At the WC level, TiNiCo2 in P4/mmm shows a magnetic moment per atom of 0.38 μB per atom. According to r2SCAN, HfZrMoTiO8 in P222 (+0.8% uniaxial strain along [010]) has a magnetic moment per atom of 0.17 μB per atom. According to TASK, WRu4Co3 in Cmm2 (at 1.5 GPa) has a magnetic moment per atom of 0.54 μB per atom. At the PBEsol level, CoNiSc6 in Pmmm (uniaxial strain ε = -1.2% along [010]) shows a magnetic moment per atom of 0.06 μB per atom.